CoAl (R-3m) by PBE → net magnetization 0.32 μB per atom
Si2SnGe (Pm) by PBE → atomic volume 24.8 Å3/atom
4H-ZnS (P63mc), +2.4% biaxial strain in the (0001) plane by LDA → computed maximum bandgap in the neighbourhood of the Fermi energy 1.597 eV, computed energy gap between occupied and unoccupied states 1.597 eV [experiment: unstrained ZnS (4H, P63mc): band gap 3.85 eV]
CsRbSnBrCl5 (Imm2) by LDA → formation energy per atom -1.71 eV atom⁻¹
SnBiSbTe4 (R3m), sheet, 1 layer by PET-OMat-S (machine-learned potential) (remark: doubtful: it includes the strain energy of another functional's geometry) → formation energy per atom -0.21 eV atom⁻¹
Al2PAs (P-4m2), neutral O interstitial, 32-atom cell, from the pure elements by PBEsol → formation enthalpy -1.96 eV
GeSb2Se2Te2 (R3m) by r²SCAN+rVV10 → atomic volume 28.5 Å3/atom
B1 InN, C_N center, substitution level 1/16 by PBEsol (remark: doubtful: the average over energy may be far from the value at the Fermi level itself, and can even change the other way) → density of electronic states g(E) within roughly 0.4 eV on either side of the Fermi level 0.266 states/eV per atom
orthorhombic SnS (Pnma), free-standing 2D crystal, thickness of 3 layers by r²SCAN+rVV10 → electron affinity (EA) 3.42 eV [experiment: SnS (Pnma): electron affinity 3.65 eV (single crystal, 300 K, XPS and IPES)]
L12 Ag3Au (Pm-3m), (111) surface, 7.2 Å film by PBE → γ_surf 0.79 J/m^2
(10-10) HgSe surface (P3221), 4.9 Å slab by PBE → ⟨dNN⟩ 2.658 Å, slab thickness between the outermost nuclei 4.609 Å, minimum interatomic distance 2.417 Å
InAl2P3 (Pmm2), neutral V_P center (site 4 of 4), simulation box of 24 atoms by PBEsol (remark: doubtful) → total spin moment per cell 0.045 μB, maximum atom-resolved spin moment 0.003 μB